Simulation summary

Crystal  System  Theory  Remark  Result
P-doped rutile TiO₂ (4 P on Ti sites and 1 Ti vacancy per 16 formula units)  energetically most favorable arrangement found, no external stress, P1 space group, axes of the rutile parent cell with a ≤ b, single-domain fixed-cell response at 0 K  LDA  the same calculation in r2SCAN+rVV10 missed its lab check; the rutile cell can't hold a distortion that may lower it; the cell is polar, so this may be a frozen ferroelectric's response; undoped rutile TiO2 comes out much too soft  permittivity between fields of ±1 MV/cm (along a) 29.1; polarization induced by 1 MV/cm (along a, in the stiffer sense) 2.47 μC/cm²; energy density stored at 1 MV/cm (along a, in the stiffer sense) 1.23 J/cm³; polarization induced by 1 MV/cm (along a, in the softer sense) 2.50 μC/cm²; energy density stored at 1 MV/cm (along a, in the softer sense) 1.25 J/cm³
rutile TiO2 with 1 Sc for Ti and 1 interstitial Li in 16 formula units  lowest arrangement found, stress-free, space group P1, the ideal rutile cell's axes a ≤ b, single domain at 0 K and fixed strain  PBEsol  the same calculation in r2SCAN+rVV10 missed its lab check; the rutile cell can't hold a distortion that may lower it; the cell is polar, so this may be a frozen ferroelectric's response; undoped rutile TiO2 comes out much too soft  permittivity between fields of ±1 MV/cm (along c) 243; polarization induced by 1 MV/cm (along c, in the stiffer sense) 18.99 μC/cm²; energy density stored at 1 MV/cm (along c, in the stiffer sense) 8.65 J/cm³; polarization induced by 1 MV/cm (along c, in the softer sense) 23.95 μC/cm²; energy density stored at 1 MV/cm (along c, in the softer sense) 11.75 J/cm³
anatase TiO2 with 1 Sc for Ti and 1 Cl for O in 16 formula units  lowest arrangement found, stress-free, space group Pm, the ideal anatase cell's axes a ≤ b, single domain at 0 K and fixed strain  PBEsol  the same calculation in r2SCAN+rVV10 missed its lab check; the cell is polar, so this may be a frozen ferroelectric's response  permittivity between fields of ±1 MV/cm (along b) 74.1; polarization induced by 1 MV/cm (along b) 6.47 μC/cm²; energy density stored at 1 MV/cm (along b) 3.14 J/cm³
periodic stack of TiO₂ and ZrO₂ (101) layers sharing one rutile lattice  1 and 3 cation planes in turn, stress-free, space group Pc, the ideal rutile cell's axes, single domain at 0 K and fixed strain  LDA  the same calculation in r2SCAN+rVV10 missed its lab check; the cell is polar, so this may be a frozen ferroelectric's response; undoped rutile TiO2 comes out much too soft  permittivity between fields of ±1 MV/cm (normal to the layers) 41.3; polarization induced by 1 MV/cm (normal to the layers, in the stiffer sense) 3.53 μC/cm²; energy density stored at 1 MV/cm (normal to the layers, in the stiffer sense) 1.75 J/cm³; polarization induced by 1 MV/cm (normal to the layers, in the softer sense) 3.61 μC/cm²; energy density stored at 1 MV/cm (normal to the layers, in the softer sense) 1.80 J/cm³
Ba₅Ti₄O₁₃ in the Ruddlesden-Popper structure  stress-free, space group Fmm2, the ideal Ruddlesden-Popper cell's axes a ≤ b, single domain at 0 K and fixed strain  r2SCAN+rVV10 with PBEsol's Born charges and ε∞  this method missed its lab check; the cell is polar, so this may be a frozen ferroelectric's response  permittivity between fields of ±1 MV/cm (along b) 51.4; polarization induced by 1 MV/cm (along b, in the stiffer sense) 3.42 μC/cm²; energy density stored at 1 MV/cm (along b, in the stiffer sense) 1.64 J/cm³; polarization induced by 1 MV/cm (along b, in the softer sense) 5.50 μC/cm²; energy density stored at 1 MV/cm (along b, in the softer sense) 3.15 J/cm³
anatase-phase TiO₂/SnO₂ superlattice with (001) interfaces  (2,1) stacking, σ = 0, space group I41/amd, a ≤ b in the ideal anatase cell, single domain, 0 K, clamped (fixed-strain) response  LDA  the same calculation in r2SCAN+rVV10 missed its lab check  permittivity between fields of ±1 MV/cm (normal to the layers) 16.0; polarization induced by 1 MV/cm (normal to the layers) 1.33 μC/cm²; energy density stored at 1 MV/cm (normal to the layers) 0.66 J/cm³
coherent, periodic (111) multilayer of perovskite-phase BaTiO₃ and CaTiO₃  1 and 1 cation planes in turn, stress-free, space group R3, pseudocubic axes a ≤ b ≤ c, single domain at 0 K and fixed strain  LDA  the same calculation in r2SCAN+rVV10 missed its lab check; the cell is polar, so this may be a frozen ferroelectric's response  permittivity between fields of ±1 MV/cm (normal to the layers) 64.0; polarization induced by 1 MV/cm (normal to the layers, in the stiffer sense) 5.32 μC/cm²; energy density stored at 1 MV/cm (normal to the layers, in the stiffer sense) 2.64 J/cm³; polarization induced by 1 MV/cm (normal to the layers, in the softer sense) 5.83 μC/cm²; energy density stored at 1 MV/cm (normal to the layers, in the softer sense) 2.99 J/cm³
Ruddlesden-Popper Sr5Zr4O13  stress-free, space group Cmc21, the ideal Ruddlesden-Popper cell's axes a ≤ b, single domain at 0 K and fixed strain  LDA  not checked against measurements  permittivity between fields of ±1 MV/cm (along b) 30.3; polarization induced by 1 MV/cm (along b, in the stiffer sense) 2.58 μC/cm²; energy density stored at 1 MV/cm (along b, in the stiffer sense) 1.29 J/cm³; polarization induced by 1 MV/cm (along b, in the softer sense) 2.60 μC/cm²; energy density stored at 1 MV/cm (along b, in the softer sense) 1.30 J/cm³
B1 BaO with 2 substitutional Ca on the Ba sublattice per 16-formula-unit supercell  one quasi-random cell, stress-free, space group Fmm2, pseudocubic axes a ≤ b ≤ c, single domain at 0 K and fixed strain  PBEsol  not checked against measurements; functionals disagree on whether it's polar; seems to include a switch that may be irreversible; the cell is polar, so this may be a frozen ferroelectric's response  permittivity between fields of ±1 MV/cm (along b) 106; polarization induced by 1 MV/cm (along b) 9.26 μC/cm²; energy density stored at 1 MV/cm (along b) 2.11 J/cm³
Sn-doped BaZrO₃ perovskite (6 Sn replacing Zr per 8 f.u.)  one quasi-random atomic arrangement, lattice vectors frozen at their stress-free values, symmetry P4/mmm, pseudo-cubic axes a, b, c from shortest to longest, one domain at 0 K  LDA  not checked against measurements; its symmetry isn't settled  permittivity between fields of ±1 MV/cm (along c) 24.8; polarization induced by 1 MV/cm (along c) 2.11 μC/cm²; energy density stored at 1 MV/cm (along c) 1.06 J/cm³
rock-salt MgO with 2 B on Mg sites and 1 Mg vacancy in a 16-formula-unit supercell  lowest arrangement found, stress-free, space group Fmm2, pseudocubic axes a ≤ b ≤ c, single domain at 0 K and fixed strain  r2SCAN+rVV10 with PBEsol's Born charges and ε∞  not checked against measurements; r2SCAN+rVV10 misses the rise in permittivity seen in real (Be,Mg)O films  permittivity between fields of ±1 MV/cm (along c) 11.3; polarization induced by 1 MV/cm (along c, in the stiffer sense) 0.90 μC/cm²; energy density stored at 1 MV/cm (along c, in the stiffer sense) 0.45 J/cm³; polarization induced by 1 MV/cm (along c, in the softer sense) 0.91 μC/cm²; energy density stored at 1 MV/cm (along c, in the softer sense) 0.45 J/cm³
perovskite BaZrO₃ supercell of 8 formula units with 2 Zr replaced by Nb and 1 Ba removed  most stable ordering found, relaxed to zero stress, space group R-3m, pc axes ordered a ≤ b ≤ c, single domain at 0 K, clamped lattice  LDA  not checked against measurements  permittivity between fields of ±1 MV/cm (along c) 74.0; polarization induced by 1 MV/cm (along c) 6.46 μC/cm²; energy density stored at 1 MV/cm (along c) 3.18 J/cm³
NaTaO₃ perovskite  monodomain epitaxial (111) film, misfit strain -2%, P21/c symmetry, a ≤ b ≤ c in pseudocubic notation, at 0 K and constant strain  LDA  the same calculation in r2SCAN+rVV10 missed its lab check; the soft mode is very sensitive to the pseudopotentials  permittivity between fields of ±1 MV/cm (normal to the film) 101; polarization induced by 1 MV/cm (normal to the film) 8.82 μC/cm²; energy density stored at 1 MV/cm (normal to the film) 4.29 J/cm³
periodic stack of TiO₂ and SnO₂ (101) layers sharing one rutile lattice  1 and 3 cation planes in turn, stress-free, space group Pc, the ideal rutile cell's axes, single domain at 0 K and fixed strain  r2SCAN+rVV10 with PBEsol's Born charges and ε∞  this method missed its lab check; undoped rutile TiO2 comes out much too soft  permittivity between fields of ±1 MV/cm (normal to the layers) 14.5; polarization induced by 1 MV/cm (normal to the layers) 1.20 μC/cm²; energy density stored at 1 MV/cm (normal to the layers) 0.60 J/cm³
Ruddlesden-Popper Ba5Sn4O13  stress-free, space group I4/mmm, the ideal Ruddlesden-Popper cell's axes a ≤ b, single domain at 0 K and fixed strain  PBEsol  not checked against measurements; its symmetry isn't settled  permittivity between fields of ±1 MV/cm (along b) 22.2; polarization induced by 1 MV/cm (along b) 1.88 μC/cm²; energy density stored at 1 MV/cm (along b) 0.94 J/cm³
rock-salt MgO with 1 Ge for Mg and 1 Mg vacancy in 16 formula units  lowest arrangement found, stress-free, space group I4/mmm, pseudocubic axes a ≤ b ≤ c, single domain at 0 K and fixed strain  LDA  not checked against measurements; r2SCAN+rVV10 misses the rise in permittivity seen in real (Be,Mg)O films  permittivity between fields of ±1 MV/cm (along b) 10.7; polarization induced by 1 MV/cm (along b) 0.86 μC/cm²; energy density stored at 1 MV/cm (along b) 0.43 J/cm³
perovskite BaTiO₃ with 1 Y substituting for Ti and 1 H interstitial per 8 formula units  lowest-energy configuration found, zero stress, space group P1, pseudocubic axes a ≤ b ≤ c, single-domain response at 0 K and constant strain  r2SCAN+rVV10 with PBEsol's Born charges and ε∞  this method missed its lab check; seems to include a switch that may be irreversible; the cell is polar, so this may be a frozen ferroelectric's response  permittivity between fields of ±1 MV/cm (along a) 81.5; polarization induced by 1 MV/cm (along a, in the stiffer sense) 3.27 μC/cm²; energy density stored at 1 MV/cm (along a, in the stiffer sense) 1.59 J/cm³; polarization induced by 1 MV/cm (along a, in the softer sense) 10.98 μC/cm²; energy density stored at 1 MV/cm (along a, in the softer sense) 4.79 J/cm³
BiScO₃ perovskite  R3c symmetry, cell clamped at its zero-stress size and shape, pseudocubic a ≤ b ≤ c, single domain, T = 0 K  LDA  not checked against measurements; the cell is polar, so this may be a frozen ferroelectric's response  permittivity between fields of ±1 MV/cm (along c) 40.1; polarization induced by 1 MV/cm (along c, in the stiffer sense) 3.26 μC/cm²; energy density stored at 1 MV/cm (along c, in the stiffer sense) 1.60 J/cm³; polarization induced by 1 MV/cm (along c, in the softer sense) 3.67 μC/cm²; energy density stored at 1 MV/cm (along c, in the softer sense) 1.86 J/cm³
LaLuO₃ perovskite  film orientation (110), biaxial strain -2%, space group Pnma (No. 62), pseudocubic frame with a ≤ b, single domain, temperature 0 K, constant strain  LDA  not checked against measurements  permittivity between fields of ±1 MV/cm (normal to the film) 24.7; polarization induced by 1 MV/cm (normal to the film) 2.10 μC/cm²; energy density stored at 1 MV/cm (normal to the film) 1.04 J/cm³
perovskite BaTiO₃ with 1 La_Ba and 1 Li_Ba substitutions in 8 formula units  most stable ordering found, relaxed to zero stress, space group P4mm, pc axes ordered a ≤ b ≤ c, single domain at 0 K, clamped lattice  LDA  the same calculation in r2SCAN+rVV10 missed its lab check; the cell is polar, so this may be a frozen ferroelectric's response  permittivity between fields of ±1 MV/cm (along b) 176; polarization induced by 1 MV/cm (along b) 15.53 μC/cm²; energy density stored at 1 MV/cm (along b) 5.61 J/cm³